Task: estimate the PBEsol+D3(BJ) result for Cu1 Sb1 Sr1 (#194) ((0001) in-plane biaxial strain of +3%).
Answer: theoretical band gap 0.00 eV